* HfTaV2O6 [R3, #146]: r²SCAN (remark: not the ground state) heat of formation -2.87 eV/atom
* Pt2Ru2GeSi3 [Pm, #6], at the lattice parameters of Pt2Ni2GeSi3: r²SCAN avg. NN distance r_NN 2.382 Å, ⟨d_NN⟩ (Ru site, 10-fold coordination) 2.584 Å
* Ta6W5Nb [Immm, #71], (001) biaxial strain, ε_∥ = -1.5%, ε_⊥ = 0: LDA N(E) within ~0.4 eV of E_F 0.817 states/eV per atom
* KScBi2O6 [R3, #146], R3 ordering, 50% unlike pairs: SevenNet-l3i5 (machine-learned potential) configurational energy relative to the ordered R3 structure containing 100% unlike pairs 3.864 meV atom⁻¹